PBEsol run on AlB2P2As (I-4m2), +2% biaxial strain in the (001) plane, other dimensions held finished: theoretical bandgap energy = 0.51 eV
r2SCAN+rVV10 run on SrNiAlGe2 (I4mm) finished: theoretical bandgap energy = 0.00 eV
r2SCAN run on Ca4Po3Te (Pm-3m), +3.6% equibiaxial strain in (001) finished: theoretical bandgap energy = 1.95 eV
PBEsol run on ZrIrPtAu (Pmmm) finished: theoretical bandgap energy = 0.00 eV